1. Ti3CBi (Pm-3m, No. 221): r2SCAN+rVV10 (remark: the magnetic order is undecided) largest atomic moment 0.50 μB, magnetisation 0.36 T, size of the spin polarisation at Fermi level 35 %, lead of parallel spins over the best other order 2 meV per magnetic atom
2. GaNb4Se8 (F-43m): r²SCAN (remark: the magnetic order is undecided) largest atomic moment 0.13 μB, magnetisation 0.03 T, size of the spin polarisation at Fermi level 52 %, lead of parallel spins over the best other order 2 meV per magnetic atom
3. Pb3Cu6ZnFe2S12 (I-4, No. 82): r²SCAN (remark: the magnetic order is undecided) largest atomic moment 3.38 μB, magnetisation 0.18 T, size of the spin polarisation at Fermi level 19 %, lead of parallel spins over the best other order 4 meV per magnetic atom
4. Gd2Os (Pnma, No. 62): r2SCAN+rVV10 (remark: the magnetic order is undecided) largest atomic moment 7.13 μB, magnetisation 2.37 T, size of the spin polarisation at Fermi level 33 %, lead of parallel spins over the best other order 4 meV per magnetic atom
5. Ba4Y2Fe2O11 (Pmc21): r2SCAN+U largest atomic moment 3.23 μB, magnetisation 0.00 T, lead of parallel spins over the best other order -2 meV per magnetic atom
6. Zn2Al3CrO8 (R-3m, No. 166): r2SCAN+U largest atomic moment 2.45 μB, magnetisation 0.00 T, lead of parallel spins over the best other order -2 meV per magnetic atom
7. bavsiite (BaVSi2O7): r2SCAN+U largest atomic moment 0.70 μB, magnetisation 0.00 T, lead of parallel spins over the best other order -2 meV per magnetic atom
8. KGdO2 (R-3m, No. 166): r²SCAN largest atomic moment 6.86 μB, magnetisation 0.00 T, lead of parallel spins over the best other order -4 meV per magnetic atom